Computed values

* yttrium orthoscandate (YScO$_3$) (space group Pnma, orthorhombic): PBE calculated VBM–CBM gap 4.45 eV; vs expt.: YScO3 (phase not stated): band gap 5.8 eV (film, co-sputtered on Ge)
* Ga$_4$SiO$_8$ (space group C2/m, monoclinic): PBE0@PBE calculated VBM–CBM gap 5.22 eV
* ordered HgS$_{0.5}$Se$_{0.5}$ (space group P3m1, trigonal), -1.2% biaxial strain in the (0001) plane: r2SCAN calculated VBM–CBM gap 0.00 eV
* TaNbV$_2$N$_4$ (space group Pm, monoclinic), +1.5% uniaxial strain along [100], other dimensions held: PBE calculated VBM–CBM gap 0.00 eV
* CoAgZn$_2$ (space group P4/mmm, tetragonal), +1% biaxial strain in the (001) plane: WC calculated VBM–CBM gap 0.00 eV
* TiPt$_2$SeTe$_5$ (space group P3m1, trigonal), on the lattice of HfPt2SeTe5: LDA calculated VBM–CBM gap 0.00 eV
* FePI (space group Pmn21): GW (G₀W₀@PBEsol) calculated VBM–CBM gap 0.40 eV
* ZrNiSi$_2$ (space group Pmn2$_1$, orthorhombic), -1.6% biaxial strain in the (001) plane: PBE+rVV10L calculated VBM–CBM gap 0.00 eV